DFT results

1. Y2Ge2O7 (space group C2/m), -1% biaxial strain in the (001) plane: G0W0+BSE n(589 nm) with excitonic effects 1.870 [experiment: unstrained Y2Ge2O7 (P41212): refractive index 1.84]
2. rhombohedral GaAlAsSb (space group R3m, no. 160), -2% (0001) biaxial strain: LAK strain energy 8.543 meV per atom, average in-plane stress (tensile positive) -2.729 GPa